DFT results

Q: What does r²SCAN give for VNiIr (Cm)?
A: The C44 is 178 GPa, the C55 is 105 GPa, the C66 is 146 GPa, the C15 is 33.4 GPa, the C25 is -1.0 GPa and the C35 is -31.9 GPa.

Q: What does r2SCAN shifted to the HSE06 gap give for NaHSe2 (P1, No. 1)?
A: The calculated E_onset − E_g is 0.00 eV, the photon energy hν at the 10 per micron onset of direct absorption is 2.19 eV, the direct-transition absorption coefficient α(589 nm) is 0.00 per μm and the ideal PCE at 0.5 μm absorber thickness (direct transitions only) is 20.3 %.